DFT results

According to DFT-LDA, RbIrF6 (R-3m, #166) has a largest atomic spin magnetic moment of 1.219 Bohr magnetons. According to DFT-LDA, InAuSb2 (P3m1, #156) (on the lattice of InGaSb2) has a N(E) within ~0.2 eV of EF of 0.815 states/eV per atom and an average Fermi velocity of 4.580 10⁵ m/s.